{"formula": "Pb2Zn3HgTe6", "sg": "C2/m", "xc": "vdW-DF-cx", "density of states within about 0.4 eV of the Fermi level [states/eV per atom]": 0.270}
{"formula": "Y5Ti3N8", "sg": "I4/mmm", "case": "C2/m ordered phase, 58% dissimilar pairs", "xc": "HSE03", "density of states within about 0.4 eV of the Fermi level [states/eV per atom]": 0.231}
{"formula": "ScTi2VO6", "sg": "R3", "case": "R3 ordered phase, 100% dissimilar pairs", "xc": "PBEsol", "density of states within about 0.4 eV of the Fermi level [states/eV per atom]": 0.470, "spin polarisation near the Fermi level [%]": -8.69, "largest spin moment on one atom [μB]": 1.874}
{"formula": "Mn2FePd9", "sg": "P-3m1", "case": "constrained to the Mn2FeNi9 lattice", "xc": "HSE06", "density of states within about 0.4 eV of the Fermi level [states/eV per atom]": 0.354, "spin polarisation near the Fermi level [%]": -43.11, "largest spin moment on one atom [μB]": 4.052}
{"formula": "Ca2Cu6P5", "sg": "I4/mmm", "case": "-1.6% isotropic strain within the (001) plane", "xc": "r2SCAN+D3(BJ)", "density of states within about 0.4 eV of the Fermi level [states/eV per atom]": 0.189}
{"formula": "Sc3CoRh2Pt6", "sg": "C2/m", "case": "-3.6% isotropic strain within the (001) plane", "xc": "BEEF-vdW", "density of states within about 0.4 eV of the Fermi level [states/eV per atom]": 0.811, "spin polarisation near the Fermi level [%]": -15.84, "largest spin moment on one atom [μB]": 1.525}
{"formula": "Ru2TaVO8", "sg": "Imm2", "case": "+2.4% biaxial strain in the (010) plane", "xc": "BLYP", "density of states within about 0.4 eV of the Fermi level [states/eV per atom]": 0.452}
{"formula": "HfTi3Co2Au2", "sg": "Cm", "case": "pressurized to 15 GPa", "xc": "WC", "density of states within about 0.4 eV of the Fermi level [states/eV per atom]": 0.839}
{"formula": "BaMgAg2Al", "sg": "F222", "case": "F222 ordered phase", "xc": "PBEsol", "density of states within about 0.4 eV of the Fermi level [states/eV per atom]": 0.580, "energy relative to the I-4m2 order [meV/atom]": -0.987}
{"formula": "Ru6CuRhAl16", "sg": "C2/m", "case": "+3% isotropic strain within the (001) plane", "xc": "BEEF-vdW", "density of states within about 0.4 eV of the Fermi level [states/eV per atom]": 0.287}
{"formula": "La3Co7Pd2", "sg": "R-3m", "xc": "PBEsol", "density of states within about 0.4 eV of the Fermi level [states/eV per atom]": 1.254, "spin polarisation near the Fermi level [%]": -57.84, "shear modulus (Hill average) [GPa]": 17.14, "Young's modulus (Hill average) [GPa]": 49.17, "elastic constant C11 [GPa]": 172.5, "elastic constant C12 [GPa]": 126.4}
{"formula": "Ti4CoNiAl5", "sg": "Pm", "case": "-3% biaxial strain in the (010) plane, other dimensions held", "xc": "r²SCAN", "density of states within about 0.4 eV of the Fermi level [states/eV per atom]": 0.522, "energy relative to the unstrained cell [meV/atom]": 29.14, "mean in-plane stress, positive in tension [GPa]": -10.95}
{"formula": "SrMnNiSi2", "sg": "C2", "xc": "r²SCAN", "density of states within about 0.4 eV of the Fermi level [states/eV per atom]": 0.569, "spin polarisation near the Fermi level [%]": -2.82, "largest spin moment on one atom [μB]": 2.593}
{"formula": "Nb2MoWSe8", "sg": "Pm", "case": "-2% isotropic strain within the (001) plane", "xc": "rev-vdW-DF2", "density of states within about 0.4 eV of the Fermi level [states/eV per atom]": 0.451, "energy relative to the unstrained cell [meV/atom]": 11.05, "mean in-plane stress, positive in tension [GPa]": -4.187}
{"formula": "Cd4Cu2S5O", "sg": "C2/m", "case": "pressurized to 10 GPa", "xc": "HSE06", "density of states within about 0.4 eV of the Fermi level [states/eV per atom]": 0.109}
{"formula": "ZrTiC", "sg": "R3m", "xc": "PBEsol", "density of states within about 0.4 eV of the Fermi level [states/eV per atom]": 0.505}